Simulation summary

At the r2SCAN ΔSCF on r2SCAN+rVV10 geometries level, an N atom (in C2H6N; bonded to 2 C, and to Al of the surface) of the adsorbed product of the step Hf(NMe2)4 → Hf(NMe2)3* + NMe2* on adsorbate-free Al(111) (surface coverage 0.91 nm⁻²) (remark: not checked against measurements; the product may have lower forms) shows a N 1s core-level shift relative to N bonded to 2 C and Hf in gas-phase Hf(NMe2)4 (adsorbate-free surface's work function added) of -1.26 eV, an initial-state contribution to ΔEB(N 1s), referred to the vacuum level by adding the adsorbate-free slab's work function, relative to the N site with one Hf and 2 C neighbors in Hf[N(CH3)2]4(g) of 0.69 eV and a final-state (screening) part of the N 1s shift (relative to N bonded to 2 C and Hf in gaseous Hf(NMe2)4, after adding the adsorbate-free surface's work function) of -1.95 eV.
At the HSE06 ΔSCF level, the mean line of the regular N atoms inside the amorphous Si3N4 in a stack of GaN(1-100)–Si3N4 interface structure (remark: one small model of the interface; includes this model's interface dipole) shows a N 1s chemical shift from the average binding energy in the bulk-like region of the GaN of -0.34 eV.